Simulation summary

crystal & space group & case & functional & electronic density of states near the Fermi level (within about 0.4 eV) [states/eV per atom] \\
\hline
Sr₃AuSn₃ & P1̄ & neutral interstitial He atom, supercell of 28 atoms & r²SCAN+D3(BJ) & 0.272 \\